{"compound": "Hf2ZrS6", "space_group": "Cm", "system": "-1% uniaxial strain along [100]", "method": "r2SCAN+D3(BJ)-ATM+SOC", "mean atomic volume [Å³ per atom]": 22.3}
{"compound": "In2CS", "space_group": "I-42d", "method": "PET-OMat-S+D3(BJ) (machine-learned potential)", "ΔE_f [eV per atom]": 0.11}
{"compound": "Mg3BiClI2", "space_group": "Pm", "method": "LDA+SOC", "ΔE_f [eV per atom]": -0.98}
{"compound": "TiCo2Ni", "space_group": "P4/mmm", "method": "r2SCAN-L", "ΔE_f [eV per atom]": -0.31}